{"compound": "C15H16ClCuN3O2", "space_group": "P-1", "method": "r2SCAN+rVV10", "electron density of states mass [m_e]": 13, "effective density of conduction states at 300 K [per cm³]": 1.2e+21, "distance to the next conduction band of its spin [eV]": 0.01, "distance to the conduction bottom of the other spin [eV]": 0.28, "hole mass [m_e]": 41, "hole density of states mass [m_e]": 10}
{"compound": "cubic AgLa2Zn6", "space_group": "Fm-3m, No. 225", "method": "DFT-r2SCAN", "mean Bader charge (La) [e]": 1.35, "mean Bader charge (Ag) [e]": -0.59, "mean Bader charge (Zn) [e]": -0.35}
{"compound": "orthorhombic AsNaSr", "space_group": "Pnma, No. 62", "method": "r2SCAN+rVV10", "nearest neighbours (Na–As) [Å]": 2.95, "nearest neighbours (Sr–As) [Å]": 3.19}
{"compound": "Ba3PtGe3", "space_group": "C2/m", "method": "DFT-r2SCAN", "volume [Å³ per atom]": 30}
{"compound": "orthorhombic Ba2IrO3", "space_group": "Immm, No. 71", "method": "DFT-r2SCAN", "colour CIELAB (L*)": 63, "colour CIELAB (a*)": 12, "colour CIELAB (b*)": 25, "colour CIELAB (C*)": 28}
{"compound": "monoclinic CLiMnNaO7P", "space_group": "P21, No. 4", "method": "r2SCAN+U", "effective density of valence states at 300 K [per cm³]": 5.9e+20, "distance to the next valence band of its spin [eV]": 0.00, "distance to the valence top of the other spin [eV]": 0.79}
{"compound": "tetragonal AgCa3In12", "space_group": "P4/mmm, No. 123", "method": "DFT-r2SCAN", "width of hyperbolic range [eV]": 0.00, "mean interband ε2 from 800 to 2500 nm": 67}
{"compound": "trigonal Br6CaMnPb", "space_group": "P-31c, No. 163", "method": "r2SCAN+U+rVV10", "electrons per atom (filled shells, Pb 6s)": 2.0, "band centre from the valence band top (filled shells, Pb 6s) [eV]": -6.57, "electrons per atom (filled shells, Pb 6p)": 1.3, "electrons per atom (filled shells, Mn 3d)": 5.2, "band centre from the valence band top (filled shells, Mn 3d) [eV]": -3.19, "electrons per atom (filled shells, Br 4p)": 5.6}
{"compound": "NaAc3Co2O9", "space_group": "P321", "method": "r2SCAN+U", "energy above hull [meV/atom]": 13, "density [g/cm³]": 8.78, "formation energy with spin-orbit coupling [eV/atom]": -2.514}
{"compound": "tetragonal Al8Fe4U", "space_group": "I4/mmm, No. 139", "method": "DFT-r2SCAN", "electrons per atom (filled shells, U 6d)": 3.2, "band centre from the Fermi level (filled shells, U 6d) [eV]": -2.93, "electrons per atom (filled shells, U 5f)": 2.9, "band centre from the Fermi level (filled shells, U 5f) [eV]": -0.59, "electrons per atom (filled shells, Fe 3d)": 6.9, "band centre from the Fermi level (filled shells, Fe 3d) [eV]": -2.26}
{"compound": "TaNi2Pt", "space_group": "I-4m2", "method": "DFT-r2SCAN", "interband ε2 (0.5 eV)": 1.5, "interband ε2 (0.75 eV)": 14, "interband ε2 (1 eV)": 24, "interband ε2 (1.25 eV)": 24, "interband ε2 (1.5 eV)": 26, "interband ε2 (2 eV)": 27}
{"compound": "triclinic C26H22N2O10S2", "space_group": "P-1, No. 2", "method": "r2SCAN+rVV10", "distance to the next valence band [eV]": 0.15}